DFT results

When the reaction Ge-O-H* + Hf(NMe2)4 → Ge-O-Hf(NMe2)3* + HNMe2 (next cycle's ligand exchange; following O-H* + GeCl4 → O-GeCl3* + HCl and then O-GeCl3* + H2O → O-GeCl2(OH)* + HCl and then O-GeCl2(OH)* + H2O → O-GeCl(OH)2* + HCl and then O-GeCl(OH)2* + H2O → O-Ge(OH)3* + HCl; the grafted Ge is bonded to one O of the surface) on α-cristobalite SiO2(101) terminated by 4.9 non-geminal single silanol groups per nm² (1.63 nm² cell) is calculated with ωB97M-V//r2SCAN+rVV10 (remark: not checked against measurements), the adsorption energy before reaction (negative if bound) is -1.41 eV, the reaction energy (from the separated reactants to the separated products, at the best site found) is -1.53 eV and the reaction energy (from the separated reactants to the adsorbed products, before desorption) is -1.24 eV. We ran HSE06-D3(BJ)//r2SCAN+rVV10 on the reaction SiCl2(g) → SiCl2* (addition to dangling bonds; the Si atom bridges the two sites) at the two atoms of one dimer (bare Si and bare Si) on otherwise Cl-covered Si(001) with a (2×1) reconstruction (2.36 nm² cell) (remark: not checked against measurements; one of the step's bonds has already formed) and found that its adsorption energy before reaction (negative if bound) is -1.79 eV.